Simulation summary

Sc6Si2TeSe3 in C2, #5 | WC (remark: doubtful: it includes the strain energy of another functional's geometry) | E_mix (ref. Sc3SiSe2 and Sc3SiTe2, both Immm): 12.34 meV atom⁻¹